DFT results

According to DFT-r2SCAN, Na3Cu2SbO6 (C2/m) has a ρ_calc of 5.09 g/cm3, a formation energy ΔE_cp relative to the most competing phases of 10 meV per atom and an atomisation energy per atom of 4.01 eV/atom.

According to r2SCAN+U+rVV10, monoclinic MoKCl6 (C2, monoclinic) has a ρ_calc of 2.58 g/cm3 and a formation energy ΔE_cp relative to the most competing phases of 25 meV per atom.

At the r2SCAN+rVV10 level, hexagonal CaNaAs (P-62m, hexagonal) shows a ρ_calc of 3.19 g/cm3, a formation energy ΔE_cp relative to the most competing phases of 6 meV per atom and an atomisation energy per atom of 3.17 eV/atom.

According to r2SCAN+rVV10, La2YMnO6 (P21/c) has a ρ_calc of 6.22 g/cm3 and an atomisation energy per atom of 6.75 eV/atom.

According to r2SCAN+rVV10, trigonal HgTl2O2 (P-3m1, trigonal) has a ρ_calc of 9.57 g/cm3, a formation energy ΔE_cp relative to the most competing phases of 36 meV per atom and an atomisation energy per atom of 2.83 eV/atom.

At the DFT-r2SCAN level, tetragonal Pt3Ti2Hf3C (P4/mmm, tetragonal) shows a ρ_calc of 13.86 g/cm3, a formation energy ΔE_cp relative to the most competing phases of 158 meV per atom, an atomisation energy per atom of 6.82 eV/atom and a Fermi-level density of states of 0.64 per eV per atom.

According to DFT-r2SCAN, orthorhombic Ta3O7F (Cmmm, orthorhombic) has a ρ_calc of 7.17 g/cm3, a formation energy ΔE_cp relative to the most competing phases of 69 meV per atom and an atomisation energy per atom of 7.15 eV/atom.

At the DFT-r2SCAN level, antiperovskite ZnCo3C shows a ρ_calc of 8.17 g/cm3 and a Fermi-level density of states of 0.429 per eV per atom.

At the r2SCAN+U level, triclinic MnTl2O3 (P1, triclinic) shows a ρ_calc of 7.62 g/cm3.

According to r2SCAN+rVV10, rhombohedral Ac2TeI2 (R-3m, rhombohedral) has a ρ_calc of 6.64 g/cm3, an atomisation energy per atom of 4.29 eV/atom and a Fermi-level density of states of 0.411 per eV per atom.

At the DFT-r2SCAN level, tetragonal ScThSi (P4/nmm, tetragonal) shows a ρ_calc of 7.04 g/cm3, a formation energy ΔE_cp relative to the most competing phases of 32 meV per atom, an atomisation energy per atom of 5.51 eV/atom and a Fermi-level density of states of 0.95 per eV per atom.

At the DFT-r2SCAN level, monoclinic In4Sr (C2/m, monoclinic) shows a ρ_calc of 6.23 g/cm3, a formation energy ΔE_cp relative to the most competing phases of -14 meV per atom, an atomisation energy per atom of 2.69 eV/atom and a Fermi-level density of states of 0.18 per eV per atom.